B1 ClLi, temperature: 900, bands: hse06, doping: 21 | Boltzmann transport at a constant relaxation time (r2SCAN's bands fitted to HSE06's, with spin-orbit coupling) | n-type Seebeck coefficient S (CRTA, n = 10²¹ cm⁻³, T = 900 K): -114 μV/K | electron conductivity effective mass at n = 10²¹ cm⁻³ and 900 K: 0.55 m_e | Nv*K* (n-type, n = 10²¹ cm⁻³, T = 900 K): 4.1 | n-type PF_max (900 K, τ = 10 fs): 67.0 μW/(cm K²) | n-type PF_max (best axis, 900 K, τ = 10 fs): 67.0 μW/(cm K²) | peak σS² along the most favorable axis relative to σS² along the least favorable axis at equal n-type doping (900 K): 1.0